Compound  Space group  System  Theory  Remark  Result
(001)-oriented polar orthorhombic Hf$_{0.5}$Zr$_{0.5}$O$_{2}$ (space group Pca2_1) between short-circuited oxygen-terminated RuO$_{2}$(100) electrodes  -  6 cation planes thick, ordered alloy, rutile RuO2 strained to fit the film, abrupt single-domain model, polarization counted from cubic fluorite, polarity named as it started, at the interface that the polarization points away from  r2SCAN+rVV10  not checked against measurements; the film distorted out of its phase; the film reconstructed here  surface density of contacts between the film's Hf and the electrode's Ru 6.3 per nm²; smallest interatomic separation between film-side Hf and electrode-side Ru 3.03 angstrom; mean interfacial bond length between film Hf and electrode Ru 3.18 angstrom
Ba,W co-doped antipolar orthorhombic Pbca HfO$_{2}$ with 3.12% Ba and 3.12% W on the cation sites  -  stress-free, Hf$_{30}$BaWO$_{64}$ SQS supercell, one configuration  LDA  not checked against measurements  energy relative to the polar o-phase (Pca2_1) -23.3 meV per formula unit
Mg-doped polar orthorhombic HfO$_{2}$ (Pca2₁) with Mg on 3.12% of cation sites and charge-compensating vacancies on 1.56% of O sites  -  (001) film, +2% biaxial strain, one Hf$_{31}$MgO$_{63}$ SQS  r2SCAN+rVV10  -  mean polar shift of the anions from ideal fluorite positions 0.251 angstrom
splitting of CH$_{3}$CCCHCCHCH* into CHCHCCHC* + CH$_{3}$C* on the mixed cobalt/silicon-terminated CoSi$_{2}$(110) surface  -  -  RPBE//rev-vdW-DF2  -  activation energy from the adsorbed reactant 1.26 eV
[Pb(C$_{6}$H$_{4}$O$_{2}$)(OH)]- in aqueous media  -  trigonal pyramidal, singlet, ligand bound by 2 phenolic O; ligand, in any protonation state: catecholate  B3LYP-D4/C-PCM with 12 explicit outer waters  -  mean Pb–O(phenolic) bond length 2.336 angstrom; d$_{avg}$(Pb–OH) 2.294 angstrom; number of hydrogen bonds donated to outer-sphere water molecules 1; n$_{HB}$ accepted from outer-shell waters 6
bare monoclinic HfO2(001)  -  F atom (in F3Si; bonded to Si; one of 2 alike) of reacted SiF4 (split into F3Si (on Hf and O) and F (on Hf)), coverage 0.95 per nm²  PBEsol ΔSCF on r2SCAN+rVV10 geometries  its lab check passed, but had no case like this; the surface is metastable, as it has a lower form; other products may be lower  F 1s core-level binding energy (CLBE, from the surface's pre-adsorption vacuum level, aligned to one measured peak) 693.10 eV
(2×1) Si$_{0.5}$Ge$_{0.5}$(100) with one hydrogen atom chemisorbed on each atom of the surface dimers  -  etch step (*Ge)2(*SiH)Ge• + SF4(g) → (*Ge)2(*SiH)GeF + SF3(g) (the dangling bond taking F from SF4), cell area 1.22 nm²  rev-vdW-DF2//r2SCAN+rVV10  r2SCAN+rVV10 missed its lab check on barriers; one random arrangement of the alloy; semilocal DFT tends to lower or remove radicals' barriers  activation barrier relative to the adsorbed reactants 0.35 eV; transition-state energy relative to the separated reactants -0.12 eV; reverse barrier from the adsorbed products 1.17 eV; largest forward energy span between any two states of the reaction profile, including desorption 0.50 eV
Si(100)-(2×1), with one Br on each dimer atom  -  surface Br atom (bonded to Ga of the adsorbate; 2.7 Å above the adsorbate-free surface's top heavy atom) beside reacted GaMe3 (split into C2H6BrGa (with Br from the slab, with no bond to the surface) and CH3 (on Si)), coverage 0.85 per nm²  r2SCAN+rVV10  other products may be lower  bond length between surface Br and adsorbate Ga 2.33 angstrom
monoclinic (P21/c) HfO2 with Sr on 3.12% of the cation sites and Ta on 6.25% of the cation sites  -  stress-free, one quasi-random Hf29Ta2SrO64 cell  HSE06 on r2SCAN+rVV10 geometries  not checked against measurements  highest occupied level relative to that of the polar Pca2_1 phase, aligned at the anions -0.02 eV; conduction-band offset relative to the polar Pca21 phase (anion-aligned) -0.02 eV
Si3Ge (P-4m2) with S on 2.08% of the Si sites (7.5×10²⁰ cm⁻³)  -  ordered alloy, periodic array of neutral dopants, site beside 2 Si and 2 Ge, at the undoped r2SCAN lattice, site symmetry mm2, no spin-orbit coupling  TASK on r2SCAN geometries  not checked against measurements; another form is close in energy, and other methods may prefer it; its carriers are neither clearly free nor bound  calculated change in E$_{g}$ with doping (host-like valence edge to host-like conduction edge) 0.024 eV
amorphous oxide of Ga and Zn in the atomic ratio 1:5  -  O atom (bonded to 1 Ga and 2 Zn; 2.88 Å from the defect) at an O vacancy holding two H (charge 0; as two H on metals; the missing O was bonded to 4 Zn; nearest metals Zn at 1.6 Å, Zn at 2.1 Å, Zn at 2.1 Å, Zn at 2.7 Å and Zn at 3.5 Å)  HSE06 on r2SCAN geometries  such values missed their lab check; a learned potential made the glass; includes a lasting rearrangement of the glass  ¹⁷O quadrupole coupling constant (C_Q) 5.09 MHz
N1 Ti1  Fm$\bar{3}$m, No. 225  ordered Cr-for-Ti substitution (1 per 8 Ti sites), neutral Ti7CrN8 cell of symmetry Fm-3m, in tension along [100], other stresses relaxed  r2SCAN  the structure may change to another form before the highest stress; the magnetic moment jumps along the path  stored elastic energy at 7.5% elongation 67.4 meV per atom; stored elastic energy at 10% elongation 101.8 meV per atom; stored elastic energy at 12.5% elongation 138.1 meV per atom; stored elastic energy at 15% elongation 176.8 meV per atom; stored elastic energy at 17.5% elongation 216.8 meV per atom; stored elastic energy at 20% elongation 256.9 meV per atom